With r2SCAN+rVV10, we obtain for the reaction O-SiH(NMe2)2* + NH2 → O-SiH(NMe2)(NMeCH2)* + NH3 (hydrogen abstraction by a radical; following O-H* + SiH(NMe2)3 → O-SiH(NMe2)2* + HNMe2; the grafted Si is bonded to one O of the surface) on OH-terminated α-cristobalite SiO2(101) with 4.9 OH nm⁻² as single silanols (simulation cell of area 1.63 nm²) (remark: no other adsorption site was searched) a ZPE correction to E_ads (before reaction) of 0.08 eV.
With TASK, we obtain for N on O's site with added H near the interface of amorphous HfO2 on amorphous InGaZn4O7 (0.5 Å into the amorphous InGaZn4O7 from interface 1) (remark: one site in one model; the glass itself may hold the carrier; the passivant doesn't stay bonded at the defect; a nearby site is lower; a lower state of another sort isn't counted; includes a wider rearrangement of the stack; its depth differs with its charge; the same calculation in HSE06 missed its lab check) an ε(+4/+3) − E_VBM, a-InGaZn4O7 of 0.75 eV.